DFT results

crystal & space group & method & B0 (AFQMC) [GPa] & volume from auxiliary-field quantum Monte Carlo [Å^3/atom] & ΔV/V (AFQMC − DFT) [%] \\
\hline
Ca1 Cl4 Rb2 & I4/mmm, no. 139 & AFQMC on the volume (with the RPA's size correction) & 20.8 & 32.83 & 0.6 \\